Calculated properties

We ran MACE-MPA-0 (machine-learned potential) on Ca2Li4Zn3Ga (P-4m2) and found that its elastic constant C44 is 15.32 GPa, its Poisson's ratio (Hill average) is 0.336, its longitudinal speed of sound in a polycrystal is 3.735 km/s, its transverse speed of sound in a polycrystal is 1.858 km/s and its elastic Debye temperature is 226.1 K.